Formula	Space group	Case	Functional	Remark	Result
slab model of the monoclinic HfO<sub>2</sub> (111) surface (P21/c, free-standing, 6 cation layers)	-	adsorbate-free, 2 Al substituted for Hf and 1 O removed per 49 Å² cell, Al one cation layer below the outermost	r2SCAN+rVV10	not checked against measurements	mean doping-induced bond-vector change in cation layer 1 from the dopant-side face 0.75 Å; mean doping-induced bond-vector change in cation layer 2 from the dopant-side face 0.52 Å; mean doping-induced bond-vector change in cation layer 3 from the dopant-side face 0.07 Å; mean doping-induced bond-vector change in cation layer 4 from the dopant-side face 0.02 Å; mean doping-induced bond-vector change in cation layer 5 from the dopant-side face 0.01 Å; mean doping-induced bond-vector change in cation layer 6 from the dopant-side face 0.00 Å
asymmetric 61.9° grain boundary (1 -5 5)/(-7 -1 1) (Σ17) in bcc Ta	-	-	PBEsol	not checked against measurements; may depend on the cell's size	grain boundary formation energy 1.37 J/m2
clean Si(001)-(2×1) surface	-	band of the Si-H stretch of SiH bonded to three Si (one mode per cell) at the reacting site after the step SiH3CH3(g) → SiH2CH3* + H* (at neighbouring atoms of two dimers in one row (bare Si and bare Ge)), cell covering 2.4 square nanometres	r2SCAN+rVV10	not checked against measurements; the product may have lower forms	I<sub>IR</sub> per cell (E ⊥ surface) 11 km/mol
hydroxylated (101) face of α-cristobalite SiO<sub>2</sub> with 4.9 OH nm⁻² present as single silanols	-	those unreacted O-H bonds that were held in place (5 per cell) around the step O-H* + HfCp(NMe2)3 → O-Hf(NMe2)3* + CpH, cell covering 1.6 square nanometres	finite-field PBEsol	not checked against measurements; each bond is taken as a local mode	total infrared stretching intensity before the reaction step, polarised perpendicular to the surface 35 km/mol
second transition state in the aqueous cleavage of the Si-B bond of Si(OH)3-BH3⁻ (a cluster model of boron-doped silicon) by F⁻	-	3 further explicit waters, etchant at 1 mol/L, dissociative path; at this point: 3 H transfers	ωB97M-V/SMD//B3LYP-D4	continuum solvation is poor at so high a charge	Si-B WBO (bond to leaving group) 0.20; central Si atomic charge (IAO) 1.88 e; leaving B atom charge (IAO) -0.34 e
uncovered (110) face of molybdenum	-	surface Mo atom (bonded to H and 10 Mo, and to Al of the adsorbate; 0.1 Å above the adsorbate-free surface's top heavy atom; one of 3 alike) beside reacted AlH3(NMe3) (split into C3H11AlN (on Mo) and H (on Mo)), adsorbate coverage of 0.89 per nm²	r2SCAN ΔSCF on r2SCAN+rVV10 geometries	its lab check passed, but had no case like this; other products may be lower	E<sub>B</sub>(Mo 3d5/2) (E<sub>F</sub> = 0, calibrated to one experimental line) 227.63 eV; E<sub>B</sub>(Mo 3d5/2) − E<sub>B</sub>(substrate Mo 3d5/2) -0.26 eV; initial-state component of the Mo 3d5/2 binding energy shift with respect to the substrate line -0.22 eV; final-state component of the Mo 3d5/2 CLS (referenced to the substrate line) -0.04 eV
4H-SiC	P63mc	B on C's site next to Mg on Si's site, on the hexagonal site of C and the hexagonal site of Si, net spin 0 μB at charge +3 and 1 μB at charge +2, in a metastable form at charge +2	r²SCAN	it has rearranged away from the named sites; the same atoms are lower as another defect; one charge is never the lowest (negative U); one charge would lose its carrier to a band; this method missed its lab check	triple donor level (+3/+2) above E<sub>v</sub> -0.26 eV; triple donor level (+3/+2) below E<sub>c</sub> 2.87 eV
Al<sub>8</sub>SbAs<sub>7</sub>	F-43m	Fe<sub>Al</sub>, ordered alloy, 16e site, first shell of 3 As and 1 Sb atoms, mean neighbour distance 2.49 Å	r2SCAN with HSE06 band edges	such peaks were too low in GaN; this method missed its lab check on levels	emission peak energy for radiative hole capture in charge state -1 1.07 eV
a-InGaZnO (In:Ga:Zn = 1:3:6)	-	Zn atom (bonded to 4 O; to 5 O without the defect; 3.65 Å from the defect) at interstitial H (charge -1; as a hydroxyl; nearest metals Zn at 2.5 Å, Zn at 2.6 Å, In at 2.7 Å, In at 2.8 Å and In at 3.1 Å)	LAK on r2SCAN geometries	such values missed their lab check; a learned potential made the glass; metals trap two of the electrons, and in HSE06 such forms are almost never as stable as charge +1	⁶⁷Zn quadrupolar coupling constant C_Q 26.0 MHz
amorphous In-Zn oxide (In:Zn = 1:5)	-	O atom (bonded to 2 In and 1 Zn; 3.46 Å from the defect) at interstitial H (charge -1; as a hydroxyl; nearest metals Zn at 2.5 Å, Zn at 2.5 Å, Zn at 2.5 Å, Zn at 2.6 Å and Zn at 3.1 Å)	r²SCAN	such values missed their lab check; a learned potential made the glass; it may ionize in a larger cell; metals trap two of the electrons, and in HSE06 such forms are almost never as stable as charge +1	NQCC C_Q for ¹⁷O 4.24 MHz; electric field gradient asymmetry parameter 0.80
anatase (titanium(IV) oxide)	-	vanadium atom occupying a Ti lattice site, total spin moment of 1 μB in the +2 charge state and 0 μB in the +1 charge state	r²SCAN	the same atoms are lower as another defect; one charge would lose its carrier to a band; the host itself traps this carrier about as well; this method missed its lab check	double donor level (+2/+1) above E<sub>v</sub> 0.00 eV; double donor level (+2/+1) below E<sub>c</sub> 2.53 eV
hafnium zirconate (HfZrO<sub>4</sub>)	Pc	H<sub>i</sub>-Sr<sub>Hf</sub>, chemically ordered alloy, most stable configuration at every charge state	HSE06	not checked against measurements	transition level (-1/-3) above E<sub>v</sub> 4.07 eV; pressure dependence of the (-1/-3) level above E<sub>V</sub>, d(E<sub>T</sub> − E<sub>V</sub>)/dP 7 meV/GPa; rate of change with pressure of E<sub>C</sub> − E<sub>T</sub> for the (-1/-3) level 4 meV/GPa
hydroxylated m-HfO<sub>2</sub>(-111) (2.3 terminal OH and 2.3 μ-OH per nm²)	-	gain peak (mostly the O-H stretch of OH bonded to Mo) in the infrared difference spectrum (after less before, reacting groups only, field normal to the surface, 20 cm-1 line width) of the step O-MoO2Cl* + H2O → O-MoO2(OH)* + HCl (earlier: MoO2Cl2 binds at O-H and loses Cl as HCl), cell covering 1.3 square nanometres	r2SCAN+rVV10	not checked against measurements; the product may have lower forms	increase in I<sub>IR</sub> per cell, reported as one line of the same peak amplitude 120 km/mol
splitting of surface-bound HCOOH into surface-bound COOH and H on the rhodium (111) surface already carrying 1.9 ethylcyclopentadienyl ligands per square nanometer	-	1.57 nm² of surface per periodic cell	optB88-vdW//rev-vdW-DF2	the same calculation in rev-vdW-DF2 missed its lab check on clean surfaces' barriers; the clean surface's cell may differ in width; the clean surface's value is doubtful	difference in gas-referenced transition-state energy between the covered and clean surfaces (covered − clean) 0.05 eV
alpha-aluminum(III) oxide	-	Cu<sub>i</sub>-N<sub>O</sub>, charge +2, spin 1, about C1 symmetry, nucleus: O with 4 Al at 1.90 to 2.08 Å and 1 Cu at 2.01 Å, 2.01 Å from the atom with the most spin	r2SCAN on HSE06 geometries	-	¹⁷O NQCC 2.07 MHz; net spin within the atom's Voronoi cell 0.051 electrons
amorphous InZnO_x (In/Zn = 2/1)	-	O atom (bonded to 1 In and 3 Zn; 2.71 Å from the defect) at an O vacancy holding two H (charge 0; as two H on metals; the missing O was bonded to 1 In and 2 Zn; nearest metals Zn at 2.0 Å, In at 2.1 Å, Zn at 2.3 Å, In at 3.4 Å and In at 3.4 Å)	HSE06 on r2SCAN geometries	such values missed their lab check; a learned potential made the glass	NQCC C_Q for ¹⁷O -1.39 MHz
gaseous CrCp(OH)	-	name: (cyclopentadienyl)(hydroxo)chromium	r2SCAN-D4//ωB97X-D3(BJ)	not checked against measurements	vertical ionisation energy (VIE) 6.65 eV; IE_ad 6.23 eV; adiabatic electron affinity (AEA) 0.66 eV; VDE of the anion 1.20 eV
beta-gallium sesquioxide	C2/m	S<sub>O</sub>, at the O site with 3 Ga neighbors (average distance 1.91 Å), spin moment 1 μB in the +1 charge state and 0 μB in the 0 charge state	DD-r2SCAN	one charge is never the lowest (negative U)	ΔQ in the one-dimensional configuration coordinate diagram (+1/0) 2.86 amu^½ Å; maximum atomic displacement between charge states +1 and 0 0.23 Å
rock-salt tantalum(IV) carbide	Fm-3m	B–vacancy pair moving on the C sublattice, path: the lowest for long-range travel	RPBE	a rival form or path lies close; not checked against measurements	lowest eigenvalue of the saddle-point elastic dipole tensor relative to the orientation-averaged ground state (positive for lattice expansion) -1.6 eV; middle principal value of the elastic dipole difference between the transition state and the orientational average of the ground state, positive for expansion 3.8 eV; largest eigenvalue of ΔP<sub>ij</sub> = P<sub>ij</sub>(saddle) − ⟨P<sub>ij</sub>(ground state)⟩ averaged over orientations (positive for lattice expansion) 23.0 eV
amorphous GaZnO_x (Ga/Zn = 1/1)	-	Ga atom (neighbours O at 1.85, 1.88, 1.92 and 2.19 Å; H at 1.61 Å; nearest metal Ga at 2.86 Å; 1.61 Å from the defect) at an O vacancy holding two H (charge 0; as two H on metals; the missing O was bonded to 2 Ga and 1 Zn; nearest metals Ga at 1.8 Å, Ga at 1.9 Å, Zn at 2.4 Å, Zn at 2.6 Å and Ga at 3.4 Å)	r²SCAN	not checked against measurements; a learned potential made the glass; includes a lasting rearrangement of the glass; with the core hole its sign may differ	initial-state Ga 1s core-level shift (CLS) from the mean Ga binding energy in the defect-free film 0.20 eV; initial-state ΔBE(Ga 1s) vs. the same atom without the defect 0.08 eV
a free-standing (001) film of 6 cation layers cut from polar orthorhombic (Pca21) Hf0.5Zr0.5O2	-	polar axis c, Hf and Zr in alternate planes, 1×2 cell, with 2 × (OH⁻ added on the positive face and H⁺ added on the negative face), doped with 1 Ce for Hf per 53 Å² cell, dopants in the outermost cation layer at the polarization's negative face	r2SCAN+rVV10	not checked against measurements; sensitive to the arrangement of H; the k-mesh can miss a band edge	ionization potential of the positively poled surface 6.76 eV; ionization potential (IP) of the negative polar face 6.33 eV; EA (positive polar face) 4.73 eV; EA of the negatively polarized surface 4.30 eV; theoretical band gap (counting any surface states) 2.03 eV
hydroxylated m-ZrO<sub>2</sub>(001) at a bridging OH coverage of 7.5 nm⁻²	-	N atom (in C7H12HfNO; bonded to 2 C and Hf; accepting an H bond from O) of the adsorbed product of the step O-Hf(C5H5)(NMe2)2* + H2O → O-Hf(C5H5)(NMe2)(OH)* + HNMe2 (earlier: HfCp(NMe2)3 binds at O-H and loses NMe2 as HNMe2), adsorbate coverage of 0.93 per nm²	HSE06 ΔSCF on r2SCAN+rVV10 geometries	its lab check passed, but had no case like this; the product may have lower forms	BE(N 1s) relative to E<sub>vac</sub> of the surface prior to adsorption (single-line experimental calibration) 402.39 eV
wurtzite-type AlN with magnesium substituted on 37.5% and molybdenum on 12.5% of the cation sites	-	stress-free, one Al<sub>24</sub>Mg<sub>18</sub>Mo<sub>6</sub>N<sub>48</sub> SQS, homogeneous ferroelectric reversal along the path through the layered-hexagonal nonpolar reference	HSE06 on r2SCAN+rVV10 geometries	an electronic state is unsure; a structure has almost no gap, so the k-mesh may be too coarse; a structure wasn't relaxed in its final electronic state	theoretical band gap (at the transition state) 0.43 eV
H loss from adsorbed Co(CH<sub>2</sub>CHCH<sub>2</sub>)(CO)<sub>3</sub> to give Co(CH<sub>2</sub>CHCH)(CO)<sub>3</sub>* and H* on Co/Si-terminated CoSi(100) with 20.5 atoms/nm² of predeposited Co	-	1.56 nm² of surface per periodic cell	RPBE//rev-vdW-DF2	may include the slab's own magnetism; DFT didn't follow the whole path	transition-state energy relative to the gas-phase reactant -0.43 eV